Simulation summary

We ran transition-state theory on RPBE//r2SCAN+rVV10 on the reaction H2O(g) → OH* + H* (dissociative adsorption; OH goes to the In atom and H to the As atom) at two bonded surface atoms (bare In and bare As) on bare InAs(110) surface (in-plane supercell area 1.57 nm²) (remark: r2SCAN+rVV10 missed its lab check on barriers) and found that its log10 of the gas-surface reaction rate in s⁻¹ per free site at a reactant gas pressure of 1 Torr and 400 °C is -4.7, its log10 of the gas-surface reaction rate in s⁻¹ per free site at a reactant gas pressure of 1 Torr and 550 °C is -3.3, its log10 of the gas-surface reaction rate in s⁻¹ per free site at a reactant gas pressure of 1 Torr and 700 °C is -2.2, its log10 k_ads→TS (k in s⁻¹) at 400 °C is 3.0, its log10 k_ads→TS (k in s⁻¹) at 550 °C is 4.8 and its log10 k_ads→TS (k in s⁻¹) at 700 °C is 6.1.
When the reaction Si-H* + BMe3 → Si-BMe2* + CH4 (ligand exchange on a hydrogen-ended surface) on H-terminated Si(100)-(2×1) with one H per dimer atom (A_cell = 1.18 nm²) is calculated with transition-state theory on RPBE//r2SCAN+rVV10 (remark: not checked against measurements), the log10 of the pseudo-first-order rate constant (s⁻¹) for reaction of a free site with the gas at 1 Torr and 100 °C is -21.4, the log10 of the pseudo-first-order rate constant (s⁻¹) for reaction of a free site with the gas at 1 Torr and 200 °C is -16.9, the log10 of the pseudo-first-order rate constant (s⁻¹) for reaction of a free site with the gas at 1 Torr and 300 °C is -13.9 and the log10 of the pseudo-first-order rate constant (s⁻¹) for reaction of a free site with the gas at 1 Torr and 400 °C is -11.8.
When the etch step (*O)SiF3 + CHF3(g) → *OCHF2 + SiF4(g) (CHF3 breaking the last Si-O back bond; once the site has reacted with 2 HF) on amorphous SiO₂ with a surface OH density of 4.1 nm⁻² (Si center with bond distances of 1.56, 1.57 and 1.57 Å to F and 1.60 Å to O before reaction, 1.60 Å bond cleaved, 1.45 nm² simulation cell) is calculated with transition-state theory on HSE06-D3(BJ)//r2SCAN+rVV10 (remark: r2SCAN+rVV10 missed its lab check on barriers; one patch of a glass that a learned potential made; one site of one small amorphous model; the saddle may be that of another motion; the surface is metastable, as it has a lower form), the log₁₀[r(1 Torr, 25 °C)/s⁻¹] for reaction from the gas phase (r per free site) is -32.2, the log₁₀[r(1 Torr, 250 °C)/s⁻¹] for reaction from the gas phase (r per free site) is -17.7, the log₁₀[r(1 Torr, 600 °C)/s⁻¹] for reaction from the gas phase (r per free site) is -9.7, the log10 of the elementary-step rate constant in s⁻¹ from the adsorbed state at T = 25 °C is -24.4 and the log10 of the elementary-step rate constant in s⁻¹ from the adsorbed state at T = 250 °C is -8.6.
When the ligand transfer F* + SiHCl(CH3)2 → H* + SiFCl(CH3)2, which hands H to a top La atom (originally bonded to 9 F) on (0001)-oriented LaF₃ surface (1.33 nm² slab cell) is calculated with transition-state theory on RPBE//r2SCAN+rVV10 (remark: r2SCAN+rVV10 missed its lab check on barriers; a higher saddle may lie on the way; a lower path may exist; the barrier may be largely the molecule's release from another site; the saddle covers only a later part of the step), the log10 of the rate of passing over the activation barrier in s⁻¹ per available site, gas reactant at 1 Torr, 150 °C is -18.6, the log10 of the rate of passing over the activation barrier in s⁻¹ per available site, gas reactant at 1 Torr, 250 °C is -15.1 and the log10 of the rate of passing over the activation barrier in s⁻¹ per available site, gas reactant at 1 Torr, 350 °C is -12.7.